Within RPBE, Sn solute at the fcc Ir Σ3 (111)[1-10] STGB (coherent twin) (solute coverage of 1.3 nm⁻²) (remark: the same calculation in r2SCAN missed its lab check) is found to have a segregation energy from its most stable site in bulk Ir (negative if bound) (most stable site) of -0.10 eV.
Within RPBE, O diffusion along the coincidence interface of Ir(111) with bcc Ta(110) (commensurate 6:5 supercell, rotated 19.5°, with Ta strained 0.8%/-1.3%) (remark: the same calculation in r2SCAN missed its lab check; an idealized interface; metastable, as the host can rebuild around the defect; the defect probably lies lower away from the interface) is found to have a segregation energy from its most stable site in bulk Ir (negative if bound) of -2.74 eV.
Mo diffusion along the coincidence interface of Ir(111) with Ti-terminated TiN(111) (matched at 16:13 surface cells, rotated by 13.9°, TiN strained by 0.8% and 0.8%) was studied in r2SCAN (remark: this method missed its lab check; an idealized interface; metastable, as the host can rebuild around the defect), where its segregation energy from its most stable site in bulk Ir (negative if bound) equals 0.22 eV.
Within r2SCAN, N diffusion along the coincidence interface of Ir(111) with N-terminated wurtzite AlN(000-1) (4:3 lattice match, 30° rotation, strains of 1% and 1% in AlN) (remark: this method missed its lab check; an idealized interface) is found to have a segregation energy from its most stable site in bulk Ir (negative if bound) of -1.74 eV.